Computed values

formula & space group & theory & result & lab value \\
\hline
orthorhombic K$_2$AgBi & Cmcm, #63 & r2SCAN+rVV10, averaged at 300 K & avg. m$_h$* 1.86 m0 & - \\
LaBiOS2 & P21/m & r2SCAN, averaged at 300 K & avg. m$_h$* 0.34 m0 & - \\
monoclinic Hg$_2$WO$_4$ & C2/c, #15 & r2SCAN, averaged at 300 K & avg. m$_h$* 0.72 m0 & - \\
trigonal CaZn$_2$AsP & P3m1, #156 & r2SCAN, averaged at 300 K & avg. m$_h$* 0.34 m0 & - \\
rhombohedral Cu$_3$TaTeSe$_3$ & R3m, #160 & r2SCAN, averaged at 300 K & avg. m$_h$* 0.71 m0 & - \\
tetragonal Bi$_2$Zn$_5$S$_8$ & P$\bar{4}$m2, #115 & r2SCAN+rVV10, averaged at 300 K & avg. m$_h$* 2.39 m0 & - \\
Ca2Mn4As3P & P-3m1 & r2SCAN+rVV10, averaged at 300 K & avg. m$_h$* 0.46 m0 & - \\
rhombohedral PtSnS & R3, #146 & r2SCAN+rVV10, averaged at 300 K & avg. m$_h$* 0.46 m0 & - \\
vacancy-ordered layered perovskite Cs$_3$Bi$_2$Br$_9$ & - & r2SCAN+rVV10, averaged at 300 K & avg. m$_h$* 1.26 m0 & - \\
rock-salt MgSe & Fm$\bar{3}$m, #225 & r2SCAN, averaged at 300 K & avg. m$_h$* 0.83 m0 & - \\
trigonal HfSn$_2$S$_6$ & P$\bar{3}$1m, #162 & r2SCAN+rVV10, averaged at 300 K & avg. m$_h$* 0.89 m0 & - \\
B1 AgBr & - & r2SCAN+rVV10, averaged at 300 K & avg. m$_h$* 0.66 m0 & hole mass 0.79 m_e (single crystal, polaron mass; one of two values from band anisotropy, cyclotron resonance) \\
SrCaSi & Pnma & r2SCAN+rVV10, averaged at 300 K & avg. m$_h$* 0.75 m0 & - \\
monoclinic NaSH & P2$_1$/m, #11 & r2SCAN+rVV10, averaged at 300 K & avg. m$_h$* 1.33 m0 & - \\
rhombohedral Li$_2$Mg$_4$O$_5$ & R$\bar{3}$m, #166 & a calculation of effective masses (r2SCAN on HSE06's structure, without spin-orbit coupling) & avg. m$_h$* 2.76 m0; conduction-band density of states effective mass 0.43 m0; electron effective mass in the lightest direction 0.43 m0; electron effective mass in the heaviest direction 0.44 m0; CB to CB+1 separation ΔE at the CBM k-point 1.54 eV; valence-band DOS effective mass 5.28 m0 & - \\
tetragonal SiTe$_2$ & I$\bar{4}$2d, #122 & r2SCAN+rVV10, averaged at 300 K & avg. m$_h$* 0.53 m0 & - \\